DFT results

Sc3RhIn3Sn2 (10-10) surface (P-62m), 19.0 Å slab by HISS (remark: doubtful: it includes the strain energy of another functional's geometry) → specific surface energy 0.8 J/m2